We ran r²SCAN on Rb2InSbTe4 (space group P2/m) (remark: doubtful: two programs disagree under PBEsol) and found that its hole mass (harmonic mean over directions) is 0.833 m_e.
We ran OFR2 on ZrSi2O6 (space group C2/m, No. 12) (remark: doubtful) and found that its hole mass (harmonic mean over directions) is 1.433 m_e.
We ran HLE16 on Mg6Se5S (space group P-62m) and found that its hole mass (harmonic mean over directions) is 0.597 m_e.
We ran TASK on CaPb2Cl6 (space group C2/m, No. 12) and found that its hole mass (harmonic mean over directions) is 2.815 m_e.